Cd2TeSe (No. 115) was studied in bond-order (force field), where its energy of mixing from CdTe and CdSe in the F-43m structure equals 8.488 meV/atom.